Simulation summary

When GaAl3B2N6 [Cm] is calculated with LDA, the calculated smallest direct gap is 2.051 eV.

When Si5Ge2Sn3 [Cm] (+1% biaxial strain in the (001) plane) is calculated with LDA, the volume is 23.7 Å³ per atom.

When SnSiC2 [P63mc] is calculated with PET-OMat-S+D3(BJ) (machine-learned potential), the formation energy is 0.36 eV per atom.

We ran PBEsol on MgPbO2 [Amm2] (under biaxial strain of -1.5% in the (010) plane, other dimensions fixed) and found that its mean distance to the nearest neighbour is 2.134 Å, its shortest distance from O to its first shell of neighbours is 1.992 Å and its longest distance from O to its first shell of neighbours is 2.177 Å.

When ordered Si0.5Ge0.5 [P3m1] (under biaxial strain of +1.6% in the (0001) plane, other dimensions fixed) is calculated with GW (G0W0@PBE), the calculated band gap is 0.73 eV. Measurements on Si0.5Ge0.5 (alloy, amorphous) find an optical gap of 1.45 eV (film, hydrogenated a-Si,Ge:H, about 50 at.% Ge, glow discharge, Tauc plot).

When rock-salt ScS [Fm-3m] (+1.5% biaxial strain in the (110) plane, other dimensions held) is calculated with PBEsol, the density of states within about 0.2 eV of the Fermi level is 0.529 states/eV per atom, the mean Fermi velocity is 7.229 10⁵ m/s, the energy relative to the unstrained cell is 5.549 meV/atom and the mean in-plane stress, positive in tension is 3.549 GPa.

We ran MACE-MPA-0 (machine-learned potential) on Cd4As2S [P3m1] (-2% biaxial strain in the (0001) plane) and found that its energy relative to the unstrained cell is 6.190 meV/atom and its mean in-plane stress, positive in tension is -1.671 GPa.

We ran PBE on Li2Al4PtNi [R-3m] and found that its formation energy is -0.65 eV per atom.